CdZnS2 (P63mc, hexagonal), neutral Cd antisite on the Zn site, 32-site supercell | BLYP+D3(BJ) | calculated largest Eg near the Fermi energy 1.500 eV | calculated ε(lowest unoccupied) − ε(highest occupied) 1.500 eV
LiCuBr2 (Pmn21), (100) surface, 8.0 Å film | LDA | E_vac − E_CBM 3.03 eV
NbMoN2 (P-6m2, hexagonal), (11-20) surface plane, film thickness 8.8 Å | PBEsol | average distance from each atom to its closest neighbor 2.085 Å | separation of the film's two opposite outermost atomic planes 7.295 Å | shortest interatomic distance 2.018 Å
orthorhombic chromium vanadate (Cmcm, orthorhombic), (110) surface plane, film thickness 13.8 Å | PBEsol | total magnetic moment per atom 0.50 μB per atom